Calculated properties

With B3LYP-D4/C-PCM with 12 explicit outer waters, we obtain for aqueous-phase [CeF(H2O)7]3+ (eight-coordinate square antiprism, spin singlet) an av. Ce–F bond distance of 2.071 Å, a ⟨r(Ce–OH2)⟩ of 2.462 Å, a number of solute–H···OH₂ hydrogen bonds to the outer waters of 12 and a n<sub>HB</sub> accepted from outer-shell waters of 1.